First-principles data

r2SCAN molecular dynamics gives the recoil ejection of AlF from the surface of (111) surface of aluminum, initially bare, with 1.2 fluorine atoms added per square nanometer (single 2.57 eV recoil event, entire AlF fragment knocked perpendicularly away from the surface, initially held by 6 Al–Al bonds with its Al atom 1.69 Å lower than the highest atom, lateral cell area 0.83 nm², 0 K) a ΔE_pot at 16.17 fs of 0.12 eV, a ΔE_pot at 33.45 fs of 0.53 eV, a ΔE_pot at 52.62 fs of 1.14 eV, a ΔE_pot at 75.51 fs of 1.74 eV, a ΔE_pot at 108.2 fs of 2.08 eV and a ΔE_pot at 157.23 fs of 2.25 eV.
r2SCAN molecular dynamics predicts that the recoil ejection of O from the surface of chlorinated monoclinic HfO2(-111), with 2.3 terminal Cl and 6.9 bridging Cl per nm² (kick 50° from the outward normal at a random open azimuth to the O atom, which has 3 O-Hf bonds to the surface and lies 2.20 Å below the highest atom, 1.31 nm² cell at 0 K, one trajectory after a recoil of 14.02 eV) (remark: may be off, as the trajectory didn't conserve energy well) has a ΔE_pot at 91.66 fs of 10.66 eV, a ΔE_pot at 111.91 fs of 11.17 eV, a ΔE_pot at 131.94 fs of 10.96 eV and a ΔE_pot at 152.13 fs of 10.69 eV.